First-principles data

Formula & Space group & Functional & Result \\
\hline
Ti3GeN & Cmcm & r²SCAN & product λ⟨ω²⟩ of EPC constant and mean square phonon frequency in r2SCAN, with any SOC correction 364 meV²; ω$_{log}$ (r2SCAN, with any SOC correction) 27.7 meV \\
tetragonal Pd$_{3}$Al$_{2}$ & I4/mmm & r²SCAN & product λ⟨ω²⟩ of EPC constant and mean square phonon frequency in r2SCAN, with any SOC correction 106 meV²; ω$_{log}$ (r2SCAN, with any SOC correction) 13.8 meV \\
Y3RuAl3Si2 & P-62m & r²SCAN & product λ⟨ω²⟩ of EPC constant and mean square phonon frequency in r2SCAN, with any SOC correction 144 meV²; ω$_{log}$ (r2SCAN, with any SOC correction) 21.8 meV \\
tetragonal Y$_{5}$ZnS$_{4}$ & I4/m & r²SCAN & product λ⟨ω²⟩ of EPC constant and mean square phonon frequency in r2SCAN, with any SOC correction 124 meV²; ω$_{log}$ (r2SCAN, with any SOC correction) 19.4 meV \\
Sn4P3 & R-3m & Eliashberg theory (on r²SCAN's linear response, with PBEsol's spin-orbit correction) & product λ⟨ω²⟩ of EPC constant and mean square phonon frequency in r2SCAN, with any SOC correction 190 meV²; ω$_{log}$ (r2SCAN, with any SOC correction) 15.6 meV \\
tetragonal SrCu$_{4}$P$_{3}$ & P4/mmm & r²SCAN & product λ⟨ω²⟩ of EPC constant and mean square phonon frequency in r2SCAN, with any SOC correction 138 meV²; ω$_{log}$ 14.4 meV \\
trigonal Ti$_{6}$ON & P$\bar{3}$1c & r²SCAN & product λ⟨ω²⟩ of EPC constant and mean square phonon frequency in r2SCAN, with any SOC correction 311 meV²; ω$_{log}$ (r2SCAN, with any SOC correction) 29.3 meV \\
Y2Rh3Ga5 & Ibam & r²SCAN & product λ⟨ω²⟩ of EPC constant and mean square phonon frequency in r2SCAN, with any SOC correction 91 meV²; ω$_{log}$ (r2SCAN, with any SOC correction) 14.0 meV \\
BaCuGa & P213 & r²SCAN & product λ⟨ω²⟩ of EPC constant and mean square phonon frequency in r2SCAN, with any SOC correction 27 meV²; ω$_{log}$ 10.2 meV \\
Mg8In & I4/mmm & r²SCAN & product λ⟨ω²⟩ of EPC constant and mean square phonon frequency in r2SCAN, with any SOC correction 132 meV²; ω$_{log}$ (r2SCAN, with any SOC correction) 16.8 meV \\
LaMg3Ir & P21/m & Eliashberg theory (on r²SCAN's linear response, with PBEsol's spin-orbit correction) & product λ⟨ω²⟩ of EPC constant and mean square phonon frequency in r2SCAN, with any SOC correction 91 meV²; ω$_{log}$ (r2SCAN, with any SOC correction) 10.3 meV \\
Cu5S4 & I-42m & r²SCAN & product λ⟨ω²⟩ of EPC constant and mean square phonon frequency in r2SCAN, with any SOC correction 157 meV²; ω$_{log}$ 15.8 meV \\